free-standing (111) slab of polar orthorhombic (Pca21) HfO<sub>2</sub> with 5 cation layers, polar axis along c, 1×2 cell, OH⁻ added to the positive face and H⁺ to the negative face, 3 of each per 90 Å² cell | one-shot HSE06 on r2SCAN+rVV10 orbitals and geometries (remark: not checked against measurements; sensitive to the arrangement of H; the k-mesh can miss a band edge) | E<sub>vac</sub> − E<sub>CBM</sub> at the positive polar face: 1.95 eV